Computed values

Q: What does DFT-PBEsol give for Hf$_3$Ta$_2$WN$_6$ (P3m1, trigonal) (uniaxial strain ε = -1.5% along [11$\bar{2}$0])?
A: The reflectance at 589 nm is 41.07 %, the refractive index at 589 nm is 3.091, the extinction coefficient at 589 nm is 2.060, the refractive index at 193 nm is 2.649 and the extinction coefficient at 193 nm is 1.714.

Task: estimate the r2SCAN+D3(BJ) result for AlP$_5$N$_5$As (P$\bar{6}$m2, hexagonal).
Answer: reflectance at 589 nm 49.20 %, refractive index at 589 nm 2.875, extinction coefficient at 589 nm 2.761, refractive index at 193 nm 1.518 and extinction coefficient at 193 nm 1.891

Q: What does DFT-r2SCAN give for Sc3CuO (P4/mbm)?
A: The reflectance at 589 nm is 48.15 %, the refractive index at 589 nm is 2.494, the extinction coefficient at 589 nm is 2.652, the refractive index at 193 nm is 1.124 and the extinction coefficient at 193 nm is 1.704.

Q: What does DFT-HSE06 give for MgAl2O4 spinel (Fd-3m) (+1.5% uniaxial strain along [111])?
A: The reflectance at 589 nm is 5.832 %, the refractive index at 589 nm is 1.637, the extinction coefficient at 589 nm is 0.000, the refractive index at 193 nm is 1.797 and the extinction coefficient at 193 nm is 0.000.
In the lab, unstrained MgAl2O4 (spinel, Fd-3m) shows a refractive index of 1.723 (at 589 nm).